Simulation summary

CaTiIr2Ge (I-4m2) / mBEEF / density of states N(E) averaged over approximately EF ± 0.2 eV: 0.629 states/eV per atom
Cs₃Au₂Br (P4/mmm), (1 0 1) slab, 8.0 Å thick film / r²SCAN / ionization potential (IP): 3.09 eV
LaIrSbO₆ (P312), (112̄0) slab, 10.6 Å thick film / HSE / maximum local spin moment: 0.718 μB
PdCu8, (100) film, about 12 Å thick ({110} on the underlying cubic axes), with Au for the outermost Cu / HSE / computed bandgap energy: 0.00 eV
Cu3Sn (P63/mmc), Sb substituting for Cu, 1 in 18 / MACE-MPA-0 (machine-learned potential) / energy of substitution: 1.25 eV
Ba₂SrFeO₆ (I4/m) / vdW-DF-cx+SOC / density of states N(E) averaged over approximately EF ± 0.4 eV: 0.524 states/eV per atom / maximum local spin moment: 2.266 μB / highest atom-resolved orbital moment mL in absolute value: 0.005 μB
BaAuO₂ (C2/m) / WC / volume per atom: 22.4 Å³ per atom
Ga₂AlBAs₄ (R3m), (112̄0) slab, 7.7 Å thick film / HSE / electron affinity: 3.98 eV
BaSr₂Si₃O₉ (R3m) / GGA-PBEsol / effective mass of electrons: 0.43 m0
V₅Mn₆Ge (Cmmm) / r²SCAN+rVV10 (remark: doubtful) / computed bandgap energy: 0.00 eV
ordered Sn₀.₂₅Ge₀.₇₅ (P1̄) / r²SCAN / density of states N(E) averaged over approximately EF ± 0.4 eV: 0.057 states/eV per atom
In₃GaAs₂Sb₂ (Pmm2), bismuth incorporated on the antimony sublattice, substituted fraction x = 1/8 / HSE / computed energy separation between the highest filled and lowest empty states: 0.000 eV
PtNiSb₄ (P2/m), (1 1 0) slab, 12.6 Å thick film / MACE-MPA-0 (machine-learned potential) / γ_surf: 0.60 J m-2
Nb₆SnS₈ (P3̄), selenium incorporated on the sulfur sublattice (4-fold site), substituted fraction x = 1/24 / HSE / energy of substitution: 0.43 eV
Ba₃SrPt₃ (R3̄), (0001) slab, 12.0 Å thick film / r²SCAN / density of states N(E) averaged over approximately EF ± 0.2 eV: 0.507 states/eV per atom
LaBi2O4I (P4/mmm), neutral I vacancy, 32-atom cell, from the pure elements / HSE (remark: doubtful: it includes the strain energy of another functional's geometry) / E_f: 2.30 eV